{"formula": "AlH3(N(CH3)3) adsorbate on Rh(111) predosed with 11.9 Al per square nanometre", "case": "1.01 nm² cell", "xc": "rev-vdW-DF2", "remark": "this method missed its lab check on clean surfaces; the search may have missed a lower arrangement of the layer", "adsorption energy ΔE_ads (exothermic negative) [eV]": -1.72}
{"formula": "Ru(acac)3 adsorbed on Al/Ru-terminated RuAl(110)", "case": "acac: acetylacetonate", "xc": "optB88-vdW//rev-vdW-DF2", "remark": "the same calculation in rev-vdW-DF2 missed its lab check", "adsorption energy ΔE_ads (exothermic negative) [eV]": -4.01, "formation energy ΔEf with respect to solid ruthenium and gaseous CH4, H2O and H2 [eV]": 12.40}
{"formula": "Mo(C6H6)2 adsorbed on the Mo(321) surface precovered with 6.6 × 10^14 CO/cm²", "case": "1.67 nm² cell", "xc": "optB88-vdW//rev-vdW-DF2", "remark": "the same calculation in rev-vdW-DF2 missed its lab check on clean surfaces; a bond is so stretched that an adsorbate may be little more than its pieces", "adsorption energy ΔE_ads (exothermic negative) [eV]": -3.37}
{"formula": "ZnEt2 adsorbed on hydroxylated α-Al2O3(0001), with 5.1 terminal OH and 5.1 bridging OH per nm²", "case": "coverage 0.73 per nm², intact", "xc": "r2SCAN+rVV10", "remark": "not checked against measurements", "adsorbate binding energy Eb (more negative = stronger binding) [eV]": -0.78}
{"formula": "AsH3 adsorbed on an amorphous HfO2 surface carrying 6.7 F per nm²", "case": "coverage 0.84 per nm², intact", "xc": "r2SCAN+rVV10", "remark": "not checked against measurements; one small patch, and a learned potential made the glass; the surface is metastable, as it has a lower form; a bond of the surface opens", "adsorbate binding energy Eb (more negative = stronger binding) [eV]": -0.72}
{"formula": "Co(iPr-dad)2 adsorbed on Si-terminated CoSi2(111) precovered with 5.4 Cl per nm²", "case": "1.49 nm² cell, iPr-dad: 1,4-diisopropyl-1,4-diazabutadiene", "xc": "RPBE//rev-vdW-DF2", "remark": "the same calculation in rev-vdW-DF2 missed its lab check on clean surfaces", "adsorption energy ΔE_ads (exothermic negative) [eV]": 0.13, "coverage-induced change in adsorption energy from the clean surface (positive if weaker) [eV]": -0.28}
{"formula": "CH3 adsorbed on Ru(0001) precovered with 2.5 acac per nm²", "case": "1.59 nm² cell, acac: acetylacetonate", "xc": "RPBE//rev-vdW-DF2", "remark": "the same calculation in rev-vdW-DF2 missed its lab check on clean surfaces", "adsorption energy ΔE_ads (exothermic negative) [eV]": -1.22}
{"formula": "EtSH adsorbed on bare Si(111), with adatoms and rest atoms (2×2)", "case": "coverage 0.65 per nm², intact", "xc": "rev-vdW-DF2//r2SCAN+rVV10", "remark": "the same calculation in r2SCAN+rVV10 missed its lab check; at best metastable, as a reacted form is lower in r2SCAN+rVV10", "adsorbate binding energy Eb (more negative = stronger binding) [eV]": -0.68}
{"formula": "cyclo[C(CHCH3)CHCHCHCH] adsorbed on Al-terminated NiAl(100)", "xc": "rev-vdW-DF2", "remark": "this method missed its lab check", "adsorption energy ΔE_ads (exothermic negative) [eV]": -3.37, "formation energy relative to CH4(g) and H2(g) [eV]": 4.91}